We ran HSE06 ΔSCF on r²SCAN+rVV10 geometries on a surface Zr atom (bonded to 6 O, and to N of the adsorbate; 1.1 Å below the adsorbate-free surface's top heavy atom) beside the adsorbed product of the step O-H* + Ta(NMe2)5 → O-Ta(NMe2)4* + HNMe2 on (001)-oriented monoclinic ZrO2 after surface hydroxylation (7.5 × 10¹⁴ OH/cm² in bridging sites) (at a coverage of 0.93/nm²) (remark: its lab check passed, but had no case like this; the product may have lower forms; less sure for a transition metal in a compound) and found that its core-level Zr 3d5/2 binding-energy shift (relative to the substrate's own line) is 0.06 eV.